Calculated properties

RhH(CO)4 adsorbed on Rh(111) by rev-vdW-DF2 (remark: a bond is so stretched that an adsorbate may be little more than its pieces; some starts fell apart, so it may be short-lived) => d_min(Rh_ads-Rh_surf) 2.70 Å, minimum bond length from adsorbed-species carbon to surface rhodium 1.98 Å, minimum bond length from adsorbed-species hydrogen to surface rhodium 1.78 Å, longest Rh-C bond length in the adsorbate 2.09 Å, longest C-O bond length in the adsorbate 1.18 Å